Calculated properties

antiperovskite Ce3AlN (space group Pm-3m) by DFT-r2SCAN (remark: metallic, and in good metals electrons carry most of the heat) → B/G 1.00, speed of sound (longitudinal) 4.14 km s⁻¹, sound velocity vT (shear mode) 2.71 km s⁻¹, average sound speed v_avg 2.97 km s⁻¹, Debye temperature (ΘD) 308 K, minimum lattice thermal conductivity κ_min 0.64 W/(m K)
Mg4GeS6 (space group Cc) by DFT-r2SCAN → B/G 1.92, speed of sound (longitudinal) 5.16 km s⁻¹, sound velocity vT (shear mode) 2.86 km s⁻¹, average sound speed v_avg 3.19 km s⁻¹, Debye temperature (ΘD) 338 K, minimum lattice thermal conductivity κ_min 0.77 W/(m K)